Calculated properties

With GGA-PBEsol, we obtain for the (001) facet of Hf2MgO5 (#63) (15.5 Å thin film) a VBM depth below vacuum of 5.44 eV.